First-principles data

Crystal  Space group  System  Functional  Remark  Result
Zr3RuOs2B3(211) slab  Pmma, orthorhombic  -  r2SCAN meta-GGA  -  vacuum work function 4.10 eV
Ga4SnS7  Pc, monoclinic  -  the study of doping limits (r2SCAN, against HSE06's band edges)  -  CBM energy minus n-type Fermi-level pinning energy 0.81 eV; p-type pinning energy relative to the VBM 0.56 eV
MgBeF4(110) slab  Cmcm, orthorhombic  -  r2SCAN+rVV10  -  surface energy γ 0.72 J/m2
TiV5W3Ag(001) slab  P4/nmm, tetragonal  -  DFT (PBEsol)  -  vacuum work function 4.33 eV
KSbO3-type AgBiO3  -  -  r2SCAN meta-GGA  -  B0 70 GPa
Y2AcS4  Cmcm, orthorhombic  -  DFT (PBEsol)  -  B0 77 GPa
Ir9Si5  P-3m1, trigonal  -  r2SCAN meta-GGA  -  B0 272 GPa
CsY3Ga2Te4(001) slab  P2/m, monoclinic  -  r2SCAN+rVV10  -  surface energy γ 0.23 J/m2
V3CrC4  Pm-3m, cubic  -  r2SCAN meta-GGA  -  ΔHf -0.38 eV per atom
antiperovskite MnFe3N  -  -  r2SCAN meta-GGA  -  calculated bandgap 0.00 eV
Cu2In3  P-3m1, trigonal  -  r2SCAN meta-GGA  −0.38 eV on another face  r2SCAN-calculated adsorption energy E_ads for NH3 -0.66 eV
Sn3O4F4  C2/c  interstitial F  r2SCAN+rVV10, against HSE06's band edges  -  donor ionization energy 2.18 eV; acceptor ionisation energy (EA − EV) 1.89 eV; deepest defect transition level, from the nearer of the VBM and CBM 1.89 eV
Rh3Se8  R-3  -  r2SCAN meta-GGA  -  ΔHf -0.46 eV per atom
Cs7Zn12InSe16  P1, triclinic  -  r2SCAN+rVV10  -  shear modulus 16 GPa; tensile modulus 41 GPa
PbYBi10OSe8(001) slab  Cm, monoclinic  -  r2SCAN+rVV10  -  hydrogen adsorption energy E_ads using this trial's XC functional -0.82 eV
FeZr4Ru3Te4  P-43m, cubic  -  r2SCAN+rVV10  -  ΔHf -0.73 eV per atom